Formula & Theory & Area-specific resistance (ASR) [fΩ m²] \\
\hline
Σ13(320) GB in copper with a substitutional sulfur solute at the expanded site & LDA (CP2K, on a learned potential's structure) & 0.658 \\